Computed values

Compound & Symmetry & Case & Method & Remark & Result \\
\hline
Si3 Ti5 & P6$_{3}$/mcm & F hopping between interstitial positions, top of the minimum-energy path for diffusion along [001], 3 Ti in the first coordination shell of F & DFT (r2SCAN) & - & ħω of F (softer of two modes perpendicular to the path, fixed host) 45 meV; higher F vibrational frequency ħω normal to the jump path in a rigid host lattice 45 meV \\
Mo1 N1 & Pnma & F bound to the Mo vacancy, F coordinated by 2 Mo and 3 N, host N displaced from the lattice sites & DFT (r2SCAN) & - & F LVM energy (lowest of 3 modes, fixed host) 48 meV; second-lowest of the three local vibrational mode energies of F (host atoms fixed) 50 meV; highest vibrational mode energy ħω of F (host atoms fixed) 50 meV \\
C1 Zr1 & Fm$\bar{3}$m & $\mathrm{F_{i}}$, lowest-energy site, F kicks out C and occupies its site, F coordinated by 6 Zr and 1 C, host C displaced off-lattice & DFT (r2SCAN) & - & F LVM energy (lowest of 3 modes, fixed host) 32 meV; second-lowest of the three local vibrational mode energies of F (host atoms fixed) 33 meV; highest vibrational mode energy ħω of F (host atoms fixed) 41 meV \\
N1 Nb2 & P$\bar{3}$1m & F hopping between interstitial positions, at the energy maximum along the (001) in-plane migration path, 4 Nb and 2 N around F & DFT (r2SCAN) & - & ħω of F (softer of two modes perpendicular to the path, fixed host) 27 meV; higher F vibrational frequency ħω normal to the jump path in a rigid host lattice 62 meV \\
Al1 N1 Ti2 & P6$_{3}$/mmc & F hopping between interstitial positions, at the energy maximum along the (001) in-plane migration path, 3 Al and 1 Ti around F & DFT (r2SCAN) & - & ħω of F (softer of two modes perpendicular to the path, fixed host) 25 meV; higher F vibrational frequency ħω normal to the jump path in a rigid host lattice 44 meV \\
Al1 C1 Ti2 & P6$_{3}$/mmc & F bound to the Ti vacancy, F adjacent to 3 Ti, after one Al hops from its regular site into the Ti vacancy & DFT (r2SCAN) & - & F LVM energy (lowest of 3 modes, fixed host) 34 meV; second-lowest of the three local vibrational mode energies of F (host atoms fixed) 34 meV; highest vibrational mode energy ħω of F (host atoms fixed) 44 meV \\
O2 Ru1 & P4$_{2}$/mnm & F hopping between interstitial positions, highest saddle point for 3D diffusion, F coordinated by 3 Ru and 4 O, host O displaced from lattice sites & DFT (r2SCAN) & run without spin, though r2SCAN would give the crystal moments & F LVM energy (lowest of 3 modes, fixed host) 28 meV; second-lowest of the three local vibrational mode energies of F (host atoms fixed) 45 meV; highest vibrational mode energy ħω of F (host atoms fixed) 66 meV \\